Q: What does DFT (r2SCAN) give for KNaLa2TiVO8 (P4mm)?
A: The net magnetization is 0.0 μ_B/atom.

Q: What does RPBE give for Nd₃Ni₃Sb₄ (neodymium nickel antimonide) (I-43d)?
A: The adsorption energy of atomic hydrogen at the GGA-RPBE level is -0.47 eV, the adsorption energy of atomic nitrogen at the GGA-RPBE level is 0.32 eV and the RPBE adsorption energy difference E_ads(H) − E_ads(N) is -0.79 eV.

Task: estimate the DFT (r2SCAN) result for K₂Zr₃Pd₉P₇ (potassium zirconium palladium phosphide) (P-6).
Answer: incompressibility 125 GPa

Task: estimate the optB86b-vdW result for Ga3SbO6F2 (Cmmm).
Answer: ΔHf -2.0 eV atom⁻¹

Q: What does r²SCAN+rVV10 give for KHf₄Cu₂Si₄P₂Se₂F (I4/mmm)?
A: The V/N is 18 Å3/atom.

Task: estimate the r²SCAN, of the electrons alone, at long wavelengths result for Ba₃BeO₄ (barium beryllium oxide) (R-3c).
Answer: optical index n 1.928 and birefringence magnitude 0.022

Q: What does r²SCAN+rVV10 give for Al₂Ge₂TeO₁₀ (P4₂/mnm)?
A: The volumetric mass density is 5.72 g cm⁻³ and the cohesive energy of the solid is 5.32 eV atom⁻¹.

Q: What does r²SCAN+rVV10 give for Bi₃Ga₅O₁₂ (bismuth gallium oxide) (R3c)?
A: The volumetric mass density is 8.52 g cm⁻³, the signed distance to the hull of all other phases (positive above) is 124 meV per atom and the cohesive energy of the solid is 4.59 eV atom⁻¹.

Q: What does r²SCAN+rVV10 give for the (311) face of TaNbO₅ (tantalum niobium oxide) (Cm)?
A: The E_surf is 1.0 J/m².

Task: estimate the DFT (r2SCAN) result for CuHgPS4 (Pna21).
Answer: net magnetization 0.0 μ_B/atom

Task: estimate the r²SCAN+rVV10 result for Sn₃Te (tin telluride) (P4/mmm).
Answer: surface energy γ of the lowest-energy face in its most stable termination 0.36 J/m² and electron work function for the energetically most favorable surface orientation and termination 4.44 eV

Q: What does DFT (r2SCAN) give for rock-salt YO?
A: The net magnetization is 0.0 μ_B/atom.

Q: What does DFT (r2SCAN) give for Ti₂Ta₂O₉ (titanium tantalum oxide) (C2/c)?
A: The net magnetization is 0.0 μ_B/atom.

Task: estimate the DFT (r2SCAN) result for Li2HgAl2S5 (C2).
Answer: modulus of rigidity 22 GPa and Young's modulus E 57 GPa

Task: estimate the DFT (r2SCAN) result for the Ni-Pd compound Ni₃Pd₇ (C2/m).
Answer: V/N 14 Å3/atom

Task: estimate the DFT (r2SCAN) result for the Zr-Zn-Ga compound Zr₂ZnGa₅ (I4/mmm).
Answer: modulus of rigidity 70 GPa and Young's modulus E 172 GPa